Calculated properties

With LAK on r2SCAN geometries, we obtain for an O atom (bonded to 2 In, 1 Ga and 1 Zn; 2.36 Å from the defect) at an O vacancy (charge 0; the missing O was bonded to 1 In, 1 Ga and 2 Zn; nearest metals Ga at 1.5 Å, Zn at 1.5 Å, In at 2.2 Å, Zn at 2.5 Å and Zn at 3.6 Å) in InGaZnO₄ (amorphous, quench rate = 3 K/ps) (remark: such values missed their lab check; a learned potential made the glass) a quadrupole coupling C_Q of ¹⁷O of -1.11 MHz. Calculations on a freestanding HfO₂ membrane with (111) faces and 4 cation layers, derived from the polar oIII polymorph (Pca2_1) (polar axis along c, 1×2 supercell, 1 O²⁻ transferred from the negative to the positive surface per 90 Å²) with one-shot HSE06 on r2SCAN+rVV10 orbitals and geometries (remark: not checked against measurements; the k-mesh can miss a band edge) yield an ionisation energy (polarization's positive face) of 7.97 eV, an ionisation energy (polarization's negative face) of 7.61 eV, an electron affinity (polarization's positive face) of 2.40 eV, an electron affinity (polarization's negative face) of 2.04 eV and a computed band gap (counting any surface states) of 5.57 eV. Calculations on the reaction O-H* + TaCl5 → O-TaCl4* + HCl at a full inhibitor layer of (dimethylamino)trimethylsilane (bound by SiMe3(NMe2) + H* → SiC3H9* + C2H7N; 2.8 per nm²), less one molecule per cell, on amorphous SiO₂ with 4.1 OH per 100 Å² of surface (surface cell area 1.45 nm²) with optB88-vdW//r2SCAN+rVV10 (remark: not checked against measurements; one patch of a glass that a learned potential made; the slab has a lower form) yield a transition-state energy (relative to the separated reactants) of -0.10 eV, an activation barrier (from the adsorbed state) of 0.82 eV, a shift of the transition-state energy by the inhibitor (inhibited less uninhibited surface, each at its best site) of 0.38 eV, a reaction energy (from the separated reactants to the adsorbed products) of -0.59 eV and a reaction energy (from the separated reactants to the separated products) of -0.19 eV. With ωB97M-V//r2SCAN+rVV10, we obtain for the reaction Y(hfac)2* + F* → Y vacancy + YF(hfac)2(g) at a top Y atom (originally bonded to 3 O and 3 F) on fluorinated Y₂O₃(111) surface of the bixbyite phase at a F coverage of 3.1 nm⁻² (1.94 nm² supercell) (remark: not checked against measurements; a state may be metastable) a desorption energy of the etch product of 7.77 eV.